Calculated properties

Mg on Zn's site in ZnInGaO4 (R3m) (with the pure elements as reservoirs) was studied in hybrid DFT (HSE06) (remark: not checked against measurements), where its defect formation enthalpy with the Fermi energy at midgap equals -2.47 eV, its equilibrium charge state for a mid-gap Fermi level equals 0.00 e and its formation energy in the 0 charge state with the Fermi level at the valence band maximum equals -2.47 eV.

Within rev-vdW-DF2 with HSE06 band edges, a Ta interstitial defect (Ta$_{\mathrm{i}}$) in 2H-MoSe$_2$ (μ$_i$ = μ$_i$(pure element) for every species) (remark: a lower state may be missing; not checked against measurements) is found to have a defect formation enthalpy with the Fermi energy at midgap of 4.44 eV and an equilibrium charge state for a mid-gap Fermi level of 2 e.

Within rev-vdW-DF2 with HSE06 band edges, a Fe interstitial defect (Fe$_{\mathrm{i}}$) in HfZrO$_4$ (P$\bar{1}$) (ordered structure, atoms exchanged with the bulk elements) (remark: a lower state may be missing; not checked against measurements) is found to have a defect formation enthalpy with the Fermi energy at midgap of 2.08 eV and an equilibrium charge state for a mid-gap Fermi level of 2 e.

A Cu-on-Cd substitution (Cu$_{\mathrm{Cd}}$) in hawleyite (CdS) (μ$_i$ = μ$_i$(pure element) for every species) was studied in hybrid DFT (HSE06) (remark: not checked against measurements), where its defect formation enthalpy with the Fermi energy at midgap equals 1.73 eV, its equilibrium charge state for a mid-gap Fermi level equals -1 e, its formation energy in the 0 charge state with the Fermi level at the valence band maximum equals 1.78 eV and its formation energy in the -1 charge state with the Fermi level at the valence band maximum equals 2.78 eV.